First-principles data

An In atom (bonded to 5 O at 2.05 to 2.33 Å) in low-density amorphous InGaZnO4 (5.24 g/cm³) (no defects, quench #1) was studied in r2SCAN (remark: such values missed their lab check, which had only other elements; a learned potential made the glass), where its quadrupole coupling C_Q of ¹¹⁵In equals 277 MHz and its field-gradient asymmetry η equals 0.86.